First-principles data

[r2SCAN+rVV10] AgC3O2N4H3 (space group P-1): mean atoms-in-molecules (AIM) basin volume for Ag = 20.5 Å³, mean atoms-in-molecules (AIM) basin volume for C = 7.0 Å³, mean atoms-in-molecules (AIM) basin volume for O = 15.0 Å³, mean atoms-in-molecules (AIM) basin volume for N = 11.4 Å³, mean atoms-in-molecules (AIM) basin volume for H = 5.0 Å³
[r²SCAN] Mg3In3Sn intermetallic (space group P6_3/m): mean atoms-in-molecules (AIM) basin volume for Mg = 11.3 Å³, mean atoms-in-molecules (AIM) basin volume for In = 34.7 Å³, mean atoms-in-molecules (AIM) basin volume for Sn = 31.6 Å³
[r²SCAN] titanium niobium aluminum boride (Ti2NbAlB8) (space group P6/mmm): mean atoms-in-molecules (AIM) basin volume for Ti = 8.4 Å³, mean atoms-in-molecules (AIM) basin volume for Nb = 11.3 Å³, mean atoms-in-molecules (AIM) basin volume for Al = 4.2 Å³, mean atoms-in-molecules (AIM) basin volume for B = 9.0 Å³
[r2SCAN+U] calcium iron oxide (Ca2FeO4) (space group Pbam): mean atoms-in-molecules (AIM) basin volume for Ca = 11.3 Å³, mean atoms-in-molecules (AIM) basin volume for Fe = 7.5 Å³, mean atoms-in-molecules (AIM) basin volume for O = 13.4 Å³
[r2SCAN+rVV10] C24H24O18Yb2 (space group P-1): mean atoms-in-molecules (AIM) basin volume for Yb = 11.8 Å³, mean atoms-in-molecules (AIM) basin volume for H = 4.1 Å³, mean atoms-in-molecules (AIM) basin volume for C = 9.6 Å³, mean atoms-in-molecules (AIM) basin volume for O = 15.9 Å³
[r²SCAN] lanthanum iron phosphide (LaFe2P2) (space group I4/mmm): mean atoms-in-molecules (AIM) basin volume for La = 21.5 Å³, mean atoms-in-molecules (AIM) basin volume for Fe = 11.4 Å³, mean atoms-in-molecules (AIM) basin volume for P = 20.1 Å³
[r2SCAN+rVV10] Cs3HI2 (space group P-3m1): mean atoms-in-molecules (AIM) basin volume for Cs = 42.6 Å³, mean atoms-in-molecules (AIM) basin volume for H = 24.9 Å³, mean atoms-in-molecules (AIM) basin volume for I = 62.2 Å³
[r²SCAN] Ba3Mg2Ag4Zn2 intermetallic (space group P-3m1): mean atoms-in-molecules (AIM) basin volume for Ba = 30.2 Å³, mean atoms-in-molecules (AIM) basin volume for Mg = 12.1 Å³, mean atoms-in-molecules (AIM) basin volume for Ag = 39.2 Å³, mean atoms-in-molecules (AIM) basin volume for Zn = 25.5 Å³
[r²SCAN] titanium palladium antimonide (TiPd9Sb2) (space group P4/mmm): mean atoms-in-molecules (AIM) basin volume for Ti = 9.7 Å³, mean atoms-in-molecules (AIM) basin volume for Pd = 16.1 Å³, mean atoms-in-molecules (AIM) basin volume for Sb = 17.4 Å³
[r²SCAN] Mg2Pd3Cu3 intermetallic (space group Pmmm): mean atoms-in-molecules (AIM) basin volume for Mg = 5.2 Å³, mean atoms-in-molecules (AIM) basin volume for Pd = 19.5 Å³, mean atoms-in-molecules (AIM) basin volume for Cu = 14.2 Å³
[r²SCAN] Ca3RhZn (space group Pmmn): mean atoms-in-molecules (AIM) basin volume for Ca = 17.0 Å³, mean atoms-in-molecules (AIM) basin volume for Rh = 41.7 Å³, mean atoms-in-molecules (AIM) basin volume for Zn = 39.6 Å³
[r²SCAN] CLa2S (space group R-3m): mean atoms-in-molecules (AIM) basin volume for La = 21.8 Å³, mean atoms-in-molecules (AIM) basin volume for C = 22.1 Å³, mean atoms-in-molecules (AIM) basin volume for S = 29.0 Å³
[r²SCAN] olivine S4Tm2Zn: mean atoms-in-molecules (AIM) basin volume for Tm = 14.5 Å³, mean atoms-in-molecules (AIM) basin volume for Zn = 13.3 Å³, mean atoms-in-molecules (AIM) basin volume for S = 29.7 Å³
[r²SCAN] YScRhPd intermetallic (space group F-43m): mean atoms-in-molecules (AIM) basin volume for Y = 14.2 Å³, mean atoms-in-molecules (AIM) basin volume for Sc = 11.3 Å³, mean atoms-in-molecules (AIM) basin volume for Rh = 26.0 Å³, mean atoms-in-molecules (AIM) basin volume for Pd = 24.3 Å³
[r²SCAN] LaAu2In3 intermetallic (space group C2/m): mean atoms-in-molecules (AIM) basin volume for La = 22.7 Å³, mean atoms-in-molecules (AIM) basin volume for Au = 26.6 Å³, mean atoms-in-molecules (AIM) basin volume for In = 23.1 Å³
[r²SCAN] titanium tantalum indium carbide (TiTaInC) (space group P-3m1): mean atoms-in-molecules (AIM) basin volume for Ti = 10.1 Å³, mean atoms-in-molecules (AIM) basin volume for Ta = 14.7 Å³, mean atoms-in-molecules (AIM) basin volume for In = 23.7 Å³, mean atoms-in-molecules (AIM) basin volume for C = 12.5 Å³
[r²SCAN] BaIrO6Sb (space group P312): mean atoms-in-molecules (AIM) basin volume for Ba = 26.1 Å³, mean atoms-in-molecules (AIM) basin volume for Ir = 11.7 Å³, mean atoms-in-molecules (AIM) basin volume for Sb = 9.4 Å³, mean atoms-in-molecules (AIM) basin volume for O = 15.4 Å³
[r²SCAN] calcium manganese cobalt arsenide (CaMnCoAs2) (space group Cm): mean atoms-in-molecules (AIM) basin volume for Ca = 14.6 Å³, mean atoms-in-molecules (AIM) basin volume for Mn = 12.8 Å³, mean atoms-in-molecules (AIM) basin volume for Co = 14.2 Å³, mean atoms-in-molecules (AIM) basin volume for As = 29.4 Å³
[r²SCAN] Zr2CrPt intermetallic (space group P4/mmm): mean atoms-in-molecules (AIM) basin volume for Zr = 14.6 Å³, mean atoms-in-molecules (AIM) basin volume for Cr = 17.9 Å³, mean atoms-in-molecules (AIM) basin volume for Pt = 24.1 Å³
[r2SCAN+rVV10] C14H11KO4 (space group C2/c): mean atoms-in-molecules (AIM) basin volume for K = 20.2 Å³, mean atoms-in-molecules (AIM) basin volume for H = 5.9 Å³, mean atoms-in-molecules (AIM) basin volume for C = 10.0 Å³, mean atoms-in-molecules (AIM) basin volume for O = 17.5 Å³
[r²SCAN] silver zinc manganese selenide (AgZnMn4Se8) (space group F-43m): mean atoms-in-molecules (AIM) basin volume for Ag = 22.3 Å³, mean atoms-in-molecules (AIM) basin volume for Zn = 15.4 Å³, mean atoms-in-molecules (AIM) basin volume for Mn = 11.2 Å³, mean atoms-in-molecules (AIM) basin volume for Se = 28.1 Å³
[r²SCAN] potassium lithium copper fluoride (KLiCuF6) (space group C2/m): mean atoms-in-molecules (AIM) basin volume for K = 20.0 Å³, mean atoms-in-molecules (AIM) basin volume for Li = 3.2 Å³, mean atoms-in-molecules (AIM) basin volume for Cu = 6.4 Å³, mean atoms-in-molecules (AIM) basin volume for F = 14.2 Å³
[r2SCAN+rVV10] C10H17AuCuN6O (space group P-1): mean atoms-in-molecules (AIM) basin volume for Cu = 11.5 Å³, mean atoms-in-molecules (AIM) basin volume for Au = 20.4 Å³, mean atoms-in-molecules (AIM) basin volume for C = 9.7 Å³, mean atoms-in-molecules (AIM) basin volume for O = 16.3 Å³, mean atoms-in-molecules (AIM) basin volume for N = 17.2 Å³, mean atoms-in-molecules (AIM) basin volume for H = 6.2 Å³
[r2SCAN+rVV10] C9H6N2O3 (space group P2_1/c): mean atoms-in-molecules (AIM) basin volume for C = 10.0 Å³, mean atoms-in-molecules (AIM) basin volume for H = 6.1 Å³, mean atoms-in-molecules (AIM) basin volume for O = 16.3 Å³, mean atoms-in-molecules (AIM) basin volume for N = 7.5 Å³